DFT results

B2NP (space group P-4m2) / r2SCAN / volume: 8.6 Å³/atom
InAu5Sb2 (space group #11) / PET-OMAD-S (machine-learned potential) / volume: 21.3 Å³/atom